[MACE-MPA-0 (machine-learned potential)] Ru6PdNiSi4 in Pm, -2.25% biaxial strain in the (001) plane: volume = 12.8 A^3/atom
[PBE] rhombohedral MgSe2Sr in R-3m, (0001)-plane biaxial strain: +1.5%: calculated electronic band gap = 1.99 eV
[PBE+D3(BJ)] trigonal LiNaNbO2 in P3m1: volume = 12.2 A^3/atom
[PBEsol] ilmenite-type MnGeO3 in R-3, +0.8% biaxial strain in the (0001) plane: total magnetic moment per atom = 0.00 Bohr magnetons per atom
[PBE] cubic O6PbSrTiZr in F-43m, (001)-plane biaxial strain: +1.2%: theoretical density = 6.453 g/cm³, mean distance to the closest neighbouring atom = 2.170 angstrom, shortest bond length from Zr to its first coordination sphere = 2.080 angstrom, d_max from Zr to its first coordination shell = 2.112 angstrom, lattice strain Δd/d_0 of the (001) planes = -0.746 %
[PBEsol] AlNbAs2Br2, sheet, -1.6% biaxial strain in its plane: calculated electronic band gap = 0.34 eV
[PBE] TiSe2 (titanium(IV) selenide), free-standing 2D crystal: E_vac − E_F = 5.36 eV
[PET-OMat-S (machine-learned potential)] cubic CoCu2Ni in Fm-3m, at 6 GPa: volume = 11.0 A^3/atom